Fe4CoPd2Ni (space group P4/mmm), neutral Ni vacancy, 32-atom cell, from the pure elements by r²SCAN+rVV10 (remark: doubtful: it includes the strain energy of another functional's geometry) → formation energy 1.9 eV
Sr2PtNi3Ge4 (strontium platinum nickel germanide) (space group No. 115), neutral interstitial Sr (Sr_i), 30-atom cell, from the pure elements by rev-vdW-DF2 (remark: doubtful: it includes the strain energy of another functional's geometry) → formation energy 4.2 eV
RbK3Au2Sb2 (rubidium potassium gold antimonide) (space group No. 6), neutral Rb vacancy defect (Vac_Rb), 32-atom cell, from the pure elements by PBEsol+D3(BJ) (remark: doubtful: it includes the strain energy of another functional's geometry) → formation energy 2.3 eV
Pb3Cd5S6Te2 (space group No. 8), neutral Cd vacancy defect (Vac_Cd) (site 4 of 5), 32-atom cell, from the pure elements by DFT (LDA) (remark: doubtful: it includes the strain energy of another functional's geometry) → formation energy 1.7 eV
WMo2S5Te (space group No. 156), neutral W-on-Te antisite (W_Te), 36-atom cell, from the pure elements by DFT-HSE06 (remark: doubtful: it includes the strain energy of another functional's geometry) → formation energy 4.7 eV
HfTiPtS6 (space group P3m1), neutral Pt interstitial, 36-atom cell, from the pure elements by optB88-vdW (remark: doubtful: it includes the strain energy of another functional's geometry) → formation energy 0.8 eV
Li2RaGeSe4 (space group No. 121), neutral Ra vacancy defect (Vac_Ra), 32-atom cell, from the pure elements by MS-PBEl (remark: doubtful: it includes the strain energy of another functional's geometry) → formation energy 6.8 eV
CaIr2Ge2 (calcium iridium germanide) (space group No. 139), neutral Ar at an interstitial site (Ar_i), 25-atom cell, from the pure elements by DFT-HSE06 (remark: doubtful: it includes the strain energy of another functional's geometry) → formation energy 7.3 eV
Hg2Zn2SeTe3 (space group No. 156), neutral Hg vacancy defect (Vac_Hg) (next to 1 Se and 3 Te), 32-atom cell, from the pure elements by DFT (LDA) (remark: doubtful: it includes the strain energy of another functional's geometry) → formation energy 1.6 eV
ZrTa3C4 (zirconium tantalum carbide) (space group No. 139), neutral C vacancy defect (Vac_C) (next to 5 Ta and 1 Zr), 40-atom cell, from the pure elements by DFT-PBEsol → formation energy 0.5 eV
Nb5WCN5 (space group No. 8), neutral N vacancy defect (Vac_N) (site 4 of 5), 36-atom cell, from the pure elements by DFT-r2SCAN → formation energy 2.9 eV
CoPtGe2 (cobalt platinum germanide) (space group No. 11), neutral Ge vacancy defect (Vac_Ge) (6-fold site), 32-atom cell, from the pure elements by DFT-r2SCAN → formation energy 2.9 eV
BeGaAlTe4 (space group I-4), neutral Ga-on-Al antisite, 35-atom cell, from the pure elements by DFT-r2SCAN → formation energy 0.4 eV
Ru-Ir-Ni-Al compound RuIrNi2Al4 (space group No. 166), neutral Al-on-Ir antisite (Al_Ir), 32-atom cell, from the pure elements by DFT (LDA) (remark: doubtful: it includes the strain energy of another functional's geometry) → formation energy 2.2 eV
Sn4TeS7, neutral Sn vacancy defect (Vac_Sn) (next to 6 S) in a sheet, 36-atom cell, from the pure elements by AM05 (remark: doubtful: it includes the strain energy of another functional's geometry) → formation energy 3.6 eV
In3PAs2 (space group P63mc), neutral As vacancy (site 1 of 2), 36-atom cell, from the pure elements by rMS-RPBEl (remark: doubtful: it includes the strain energy of another functional's geometry) → formation energy 2.1 eV